Calculated properties

Compound, Method, max. bond length increase Δd(H–F) [pm]
(HF)2(HCl)(H2S)(NH2F), B3LYP-D3(BJ), 9.65